At the r2SCAN level, AlCo (Pm-3m, #221) (tensile axis ∥ [110], all other σ_ij = 0) shows a Young's modulus (at small strain) of 355 GPa.